DFT results

Crystal; Theory; net spin moment [Bohr magnetons per atom]
tetragonal magnesium orthotitanate; r2SCAN; 0.0